First-principles data

a mean-field microkinetic model on rev-vdW-DF2 (worse than guessing on published processes) predicts that the thermal ALD process for WSi₂ with W(CH₃)₆ as the first precursor and Si₃H₈ as the second reactant on Si-terminated tetragonal WSi₂(112) (doses: 10 Pa for 2 s then 100 Pa for 10 s, with 5 s purges) (remark: this model missed its lab check; growth from the precursor alone may be false; the model has no sink for the precursor's carbon, so any that stays limits growth; saturation is unsure, as dense layers rebuild the surface; no growth of WSi2, with solid C favoured; that may be false, as this functional puts deposition too far uphill) has a net growth per cycle (GPC) of Si at 400 °C of 0.19 atoms/nm² and a net growth per cycle (GPC) of W at 400 °C of 0.096 atoms/nm².
a mean-field microkinetic model on RPBE//rev-vdW-DF2 (worse than guessing on published processes) predicts that TaSi₂-on-TaSi₂(101̄2) thermal ALD (Si-terminated starting surface, TaF₅ pulse, then Si₂Cl₆ pulse, then H₂ pulse) (doses: 10 Pa for 2 s then 100 Pa for 10 s then 100 Pa for 10 s, with 5 s purges) (remark: this model missed its lab check; some by-products' volatility is assumed; no growth of TaSi2; that may be false, as this functional puts deposition too far uphill) has a net growth per cycle (GPC) of Si at 100 °C of 0.00 atoms/nm², a net growth per cycle (GPC) of Ta at 100 °C of 0.00 atoms/nm², a net growth per cycle (GPC) of Si at 200 °C of 0.00 atoms/nm², a net growth per cycle (GPC) of Ta at 200 °C of 0.00 atoms/nm², a net growth per cycle (GPC) of Si at 300 °C of 0.00 atoms/nm² and a net growth per cycle (GPC) of Ta at 300 °C of 0.00 atoms/nm².
a mean-field microkinetic model on RPBE//rev-vdW-DF2 (worse than guessing on published processes) gives thermal ALD of TiSi2 on Si-terminated C54-TiSi2(111) from Ti(C6H6)2, then Si2H6 (doses: 10 Pa for 2 s then 100 Pa for 10 s, with 5 s purges) (remark: this model missed its lab check; the model has no sink for the precursor's carbon, so any that stays limits growth; saturation is unsure, as dense layers rebuild the surface; no growth of TiSi2; that may be false, as this functional puts deposition too far uphill) a net growth per cycle (GPC) of Si at 400 °C of 0.00 atoms/nm² and a net growth per cycle (GPC) of Ti at 400 °C of 0.00 atoms/nm².
a mean-field microkinetic model on r2SCAN+rVV10//rev-vdW-DF2 (worse than guessing on published processes) gives thermal ALD of TiSi on Si-terminated TiSi(210) (axes b < c < a) from TiCl4, then Si2Cl6, then H2 (doses: 10 Pa for 2 s then 100 Pa for 10 s then 100 Pa for 10 s, with 5 s purges) (remark: this model missed its lab check; no growth of TiSi, with solid TiCl3 favoured; that may be false, as this functional puts deposition too far uphill) a net growth per cycle (GPC) of Si at 100 °C of 0.00 atoms/nm² and a net growth per cycle (GPC) of Ti at 100 °C of 0.00 atoms/nm².